{"formula": "anatase TiO2", "case": "P = 4.5 GPa", "xc": "Buckingham (force field)", "ΔH relative to Fd-3m [meV atom⁻¹]": -786.7}